DFT results

Crystal	Symmetry	Theory	Remark	Result
Fr2NbI2Br4	I4/mmm	DFT-HSE06	-	largest absolute integrated magnetization in any Nb atomic sphere 0.69 Bohr magnetons
Na2PbPa2O7	Imm2	DFT-r2SCAN	-	volume 16.3 A^3/atom
K2UCl5	Pnma	r²SCAN+U	-	effective electron mass in the a direction 8.1 m₀; me*[001] 33 m₀; electron effective mass along [010] 44 m₀
AcI2Cl	Cmcm	r²SCAN+rVV10 shifted to the HSE06 gap	-	photon energy hν at the 1 per micron onset of direct absorption 4.43 eV; calculated onset–gap separation (E_onset − E_gap) 0.38 eV; photon energy hν at the 10 per micron onset of direct absorption 4.78 eV; direct absorption coefficient at 589 nm 0.00 per μm; ideal solar cell efficiency η (thickness L = 0.5 μm, direct absorption) 0.0 %
Er2CoGa8	P4/mmm	DFT-r2SCAN	-	5d-projected electron count per Er site in the occupied bands 2.6; DOS-weighted average of E − EF over occupied Er 5d states -3.02 eV; 3d-projected electron count per Co site in the occupied bands 8.0; DOS-weighted average of E − EF over occupied Co 3d states -1.84 eV; 4s-projected electron count per Ga site in the occupied bands 1.1; DOS-weighted average of E − EF over occupied Ga 4s states -6.53 eV
Ag2V2O7	C2/m	DFT-r2SCAN	-	elastic stiffness C44 52.3 GPa; elastic stiffness C55 36.5 GPa; elastic stiffness C66 18.1 GPa; elastic stiffness C15 14.5 GPa; elastic stiffness C25 36.8 GPa; elastic stiffness C35 39.9 GPa
Ba5Ga2Al3Sn	P-6m2	DFT-r2SCAN	metallic, and in good metals electrons carry most of the heat	ratio of bulk modulus to shear modulus 1.50; longitudinal acoustic velocity 3.61 km s⁻¹; transverse sound velocity 2.15 km s⁻¹; mean sound velocity vm 2.38 km s⁻¹; θ_Debye 224 K; minimal lattice thermal conductivity (k_min) 0.44 W m⁻¹ K⁻¹
Al2TiCl8	C2/c	r²SCAN+U+rVV10	-	magnitude of the Ti quadrupole coupling constant 28.5 MHz; highest NQR transition frequency for Ti 5.98 MHz
LiCoFeO4	Imma	r²SCAN+U	-	net spin moment 0.00 μB/atom
Ti3C2	C2/m	DFT-r2SCAN	-	real permittivity ε′ at 633 nm 3.3; imaginary part of the dielectric function at 633 nm 16
Sm3Tb5N8	R-3m	DFT-HSE06	4f levels left out	calculated direct gap Eg^dir 0.72 eV
MgZr2Au	P4mm	DFT-r2SCAN	-	absorption cross section per unit volume of a small sphere in water from 400 to 700 nm 15 μm²/μm³; absorption cross section per unit volume of a small sphere in water from 700 to 1350 nm 4.0 μm²/μm³
Pd2Au2In3	Cmmm	DFT-r2SCAN	-	Drude plasma frequency 6.82 eV; root-mean-square Fermi velocity 10.2 ×10⁵ m/s; ρ0 × λ 11.3 ×10⁻¹⁶ Ω m²; minimum plasma frequency 6.10 eV; plasma frequency along the direction where it is highest 7.45 eV; product of bulk resistivity and mean free path (ρ0λ) along the optimal axis 9.89 ×10⁻¹⁶ Ω m²
HfMn2	P63/mmc	DFT-r2SCAN	-	avg. Bader vol. (Hf) 15.8 Å3; avg. Bader vol. (Mn) 15.9 Å3
CuMnSnSe4	Imma	DFT-r2SCAN	-	calculated band gap in the presence of spin-orbit coupling 0.00 eV
La2Ag4Zn3	Fmmm	DFT-r2SCAN	elastically unstable	elastic stiffness C11 122 GPa; elastic stiffness C12 57.1 GPa; elastic stiffness C13 50.4 GPa; elastic stiffness C22 116 GPa; elastic stiffness C23 55.1 GPa; elastic stiffness C33 105 GPa
SrFe2C2	I4/mmm	DFT-r2SCAN	-	d(log moment)/d(log volume) 3.29; bulk modulus 102 GPa
Ba4GaBr3	P2/c	r²SCAN+rVV10	-	net spin moment 0.04 μB/atom
Zr3NiRhCuAl3	P-6	DFT-r2SCAN	-	ε2^inter(3 eV) 16; ε2^inter(5 eV) 10
Ca8InSn2	C2/m	DFT-r2SCAN	-	avg. Bader vol. (Ca) 20.3 Å3; avg. Bader vol. (In) 76.3 Å3; avg. Bader vol. (Sn) 64.8 Å3
Rb2LiBrF6	Pmmn	DFT-r2SCAN	-	E_f -2.19 eV atom⁻¹
Y2MgSnC	P4/mmm	DFT-r2SCAN	-	DOS(EF) (with SOC) 0.09 per eV per atom
NiIr2Zn	C2/m	DFT-r2SCAN	-	modulus of the Ni atomic spin moment with SO coupling 0.74 Bohr magnetons; modulus of the Ir atomic spin moment with SO coupling 0.24 Bohr magnetons; total ms (with SOC) 1.18 μB per formula unit
Th2Hg	I4/mcm	DFT-r2SCAN	-	real permittivity ε′ at 633 nm -20; imaginary part of the dielectric function at 633 nm 25
Cd3Zn2TeSe4	Imm2	r²SCAN+rVV10	-	bulk modulus B 55 GPa
BaRh6SiSb3	P-6m2	DFT-r2SCAN	-	DOS(EF) 0.36 per eV per atom
Hf2NiRh	P21/m	DFT-r2SCAN	-	bare Drude plasma energy 3.84 eV; minimum unscreened ħω_p over polarizations 3.36 eV; first (lowest) plasmon energy 15.06 eV; plasmonic FOM (−Re ε/Im ε) at 633 nm 0.07; percentage of solar radiation absorbed by an opaque slab 41 %; fraction of daylight transmitted by a 10-nm-thick film 23 %
Ce4IrBr5	C2/m	r²SCAN+U	-	volume 34.5 A^3/atom
NiAuZn	Cm	DFT-r2SCAN	-	calculated band-gap energy 0.00 eV
Ba4GeP4	P-43n	r²SCAN+rVV10	-	E_hull 0.0 meV per atom; atomisation energy per atom 4.17 eV atom⁻¹; mass per unit volume 4.41 g/cm3
BiIn2Se4	Imma	r²SCAN+rVV10	-	4p-projected electron count per Se site in the occupied bands 4.5; DOS-weighted average of E − EF over occupied Se 4p states -3.66 eV
SrSeS2	C2/c	r²SCAN with spin–orbit coupling	-	bandgap (r2SCAN, SOC included) 0.95 eV